Cs2PbSe2O8 in R-3m by r2SCAN (remark: without LO-TO splitting) → highest zone-center phonon 911 cm-1
Ba2Sn in I4/mmm by r2SCAN (remark: doubtful: it relaxed to a cell whose proportions differ from the given one's by over 8%; without LO-TO splitting) → highest zone-center phonon 95 cm-1
HgK2Se4Sn in I-42m by PBEsol (remark: without LO-TO splitting) → highest zone-center phonon 232 cm-1
Cu2S3Sn in Imm2, +1% biaxial strain in the (001) plane by r2SCAN (remark: without LO-TO splitting) → highest zone-center phonon 345 cm-1